compound & space group & functional & remark & energy of mixing from PbB2ZrO6 and PbB2ZrS6 in the R-3 structure [meV/atom] \\
\hline
PbB2ZrS3O3 & P1 & AM05 & doubtful: it includes the strain energy of another functional's geometry & -9.039 \\